With B2GP-PLYP-D3(BJ)//ωB97X-D3(BJ), we obtain for the electron-attachment-induced cleavage of vapor-phase TeOF₃ into neutral TeOF₂ and the atomic fluorine anion (remark: not checked against measurements) a thermodynamic threshold energy at 0 K of -1.64 eV.
With r²SCAN-D4//ωB97X-D3(BJ), we obtain for the gas-phase ion-pair formation e⁻ + B(NHMe)3 → B(NHMe)2⁺ + NHMe⁻ + e⁻ (remark: not checked against measurements) a thermodynamic threshold energy at 0 K of 9.95 eV.
With r²SCAN-D4//ωB97X-D3(BJ), we obtain for the gas-phase ion-pair formation e⁻ + HfCpF → HfF⁺ + Cp⁻ + e⁻ (remark: not checked against measurements) a thermodynamic threshold energy at 0 K of 9.71 eV.
With PBE0-D3(BJ)//ωB97X-D3(BJ), we obtain for gas-phase dissociative electron capture by [NiCl₂(py)] producing Cl⁻ and neutral [NiCl(py)] (py: pyridine) (remark: not checked against measurements) a thermodynamic threshold energy at 0 K of -0.10 eV.